First-principles data

ordered Ga0.25Al0.75N [#215] | DFT (r2SCAN) | shear modulus: 126 GPa | Young's modulus: 315 GPa
V3CAs [#63] | DFT (r2SCAN) | shear modulus: 87 GPa | Young's modulus: 229 GPa
SrBeSi (strontium beryllium silicide) [#194] | DFT (r2SCAN) | shear modulus: 50 GPa | Young's modulus: 117 GPa
Mg6SiO8 [#225] | DFT (r2SCAN) | shear modulus: 121 GPa | Young's modulus: 289 GPa
Bi2SnS4 (bismuth tin sulfide) [#62] | DFT (r2SCAN) | shear modulus: 10 GPa | Young's modulus: 26 GPa
CuAlSiO4 [#146] | r2SCAN+U | shear modulus: 40 GPa | Young's modulus: 109 GPa
Ba3Hf2O7 [I4/mmm] | DFT (r2SCAN) | shear modulus: 75 GPa | Young's modulus: 189 GPa
intermetallic Ag3In8Ga [#5] | DFT (r2SCAN) | shear modulus: 20 GPa | Young's modulus: 53 GPa
SmScO3 [Pnma] | DFT (r2SCAN) | shear modulus: 89 GPa | Young's modulus: 230 GPa
Al7Sb9 (aluminum antimonide) [#216] | r2SCAN+rVV10 | shear modulus: 12 GPa | Young's modulus: 32 GPa
Se2S [#12] | r2SCAN+rVV10 | shear modulus: 14 GPa | Young's modulus: 36 GPa
Cu2Bi4Te [R-3m] | r2SCAN+rVV10 | shear modulus: 17 GPa | Young's modulus: 44 GPa